Calculated properties

HSE gives a N-on-O substitution (N_O) (3-fold site) in ordered Sn₀.₅Si₀.₅O₂ (Cmmm, No. 65) (substituted fraction x = 1/16) a calculated gap between filled and empty levels of 2.617 eV, a net spin moment of the cell of 1 μB and a largest spin moment on one atom of 0.592 μB.

GGA-PBE predicts that the neutral Pd vacancy (V_Pd) in AuPd (R3̄m, No. 166) (calculated in a cell of 32 atoms) (remark: doubtful) has a density of states within about 0.4 eV of the Fermi level of 0.692 states/eV per atom.

rev-vdW-DF2 gives SrCaBr2Cl2 (R3m) a hole mass (harmonic mean over directions) of 0.928 m_e.

r²SCAN predicts that InAlO3 (R32) has a calculated band gap of 3.21 eV.

DFT-LDA gives the NiIrSi₂ (100) surface (Pmn2₁, No. 31) (7.0 Å slab) (remark: doubtful: it includes the strain energy of another functional's geometry) a surface energy of 2.33 J/m².

HSE predicts that the (11-20) surface of Ga2AlP2Sb (P3m1) (4.1 Å film) has a calculated band gap of 2.51 eV.

RPBE predicts that the ordered Ga₀.₈Al₀.₂P (100) surface (I4̄m2, No. 119) (3.9 Å slab) has a calculated smallest direct gap of 2.182 eV.

GFN1-xTB (tight binding) predicts that ordered InP₀.₂₅As₀.₅Sb₀.₂₅ (Pmm2, No. 25) has a volume of 29.0 Å³ per atom.

GGA-PBE gives Pt₂PdTiSi₃Ge (Pm, No. 6) (remark: doubtful: it includes the strain energy of another functional's geometry) an energy of mixing from TiPt3Si3Ge and TiPd3Si3Ge in the Pm structure of -6.931 meV/atom.

vdW-DF predicts that the neutral N vacancy (V_N) (site 1 of 2) in Ta₆CN₂ (P312, No. 149) (calculated in a cell of 27 atoms) has a density of states within about 0.4 eV of the Fermi level of 0.448 states/eV per atom.

r²SCAN gives NbTaCN (Pmm2, No. 25) (remark: doubtful: it includes the strain energy of another functional's geometry) a formation energy of -0.93 eV per atom.

rev-vdW-DF2 gives a neutral O interstitial in 2H-MoTe2 (P63/mmc) (24-atom cell) a largest shift of a host atom of 0.092 Å.

PET-OMat-S (machine-learned potential) gives a neutral Ta-on-Nb antisite (site 2 of 3) in HfTa2Nb3N6 (Pm) (24-atom cell, from the pure elements) a formation energy of -0.10 eV.

GGA-PBE predicts that O substituting for N in TiN (P63/mmc) (1 in 18) has a density of states within about 0.4 eV of the Fermi level of 0.405 states/eV per atom.

PBE+U predicts that Cu₄SO (P4̄3m, No. 215) has a hole mass (harmonic mean over directions) of 0.621 m_e.

HSE06@PBE predicts that the orthorhombic magnesium germanium nitride (100) surface (Pna2₁, No. 33) (13.7 Å slab) has an electron affinity of 3.05 eV.

DFT-LDA predicts that the WTaN₂ (112̄0) surface (P3m1, No. 156) (6.0 Å slab) has a mean distance to the nearest neighbour of 1.958 Å, a distance between the film's outermost nuclei of 4.899 Å and a shortest distance between two atoms of 1.916 Å.

GGA-PBEsol gives the Al₂CuMg (001) surface (Cmcm, No. 63) (3.5 Å slab) a density of states within about 0.2 eV of the Fermi level of 0.772 states/eV per atom.

HSE03 gives a (101̄1) slab of titanium monoxide (TiO) (thickness ≈ 7 Å, Se substituted for the outermost O) (remark: doubtful: this k-mesh is coarse for a metal) a work function of 4.43 eV.

HSE06@PBE predicts that polar orthorhombic zirconia has a calculated band gap of 5.85 eV. Experiment gives ZrO2 (phase not stated) a band gap of 5.8 eV (gate oxide).

r2SCAN+D3(BJ) gives ordered Hf₀.₂Ti₀.₈S₀.₆Se₁.₄ (P3m1, No. 156) a lattice constant a of 3.545 Å and a lattice constant c of 29.83 Å.

HSE predicts that Li₄NF (I4₁/a, No. 88) has a calculated widest gap near the Fermi level of 3.450 eV and a calculated gap between filled and empty levels of 3.450 eV.

rigid-ion Morse (force field) predicts that the B4 magnesium oxide (101̄0) surface (14.3 Å slab) has a surface energy of 1.22 J/m². Measurements on MgO (Fm-3m) find a mean surface energy of 1 J/m² (298 K, in vacuum).

GGA-PBE gives the bcc molybdenum (110) surface (11.2 Å slab) a surface energy of 2.87 J/m². In the lab, Mo (bcc, Im-3m) shows a mean surface energy of 2.2 J/m².